Calculated properties

DFT-r2SCAN predicts that Sn5S2SeTe2 in R-3m (at 6 GPa) has a lattice constant a of 4.178 Å, a c-axis length of 50.45 Å, a ρ of 6.479 g/cm³, a ⟨dNN⟩ of 2.908 Å, a shortest Te–X distance (X in the first shell) of 3.056 Å and a longest Te–neighbour distance in the first coordination sphere of 3.057 Å.
DFT-PBEsol gives molybdenum platinum silicide (MoPt3Si2) in P4/mmm, #123 a formation energy per atom of -0.28 eV/atom.
DFT-HSE06 gives Co3O8P in R-3m, #166 (P = 20 GPa) a magnetic moment of 0.17 Bohr magnetons per atom.
DFT-PBEsol predicts that CrB-type scandium monosilicide in Cmcm, #63 (+3% isotropic strain within the (100) plane) has a calculated band gap of 0.00 eV. When unstrained ScSi (Cmcm) is measured, the band gap is 0 eV (metallic, no gap).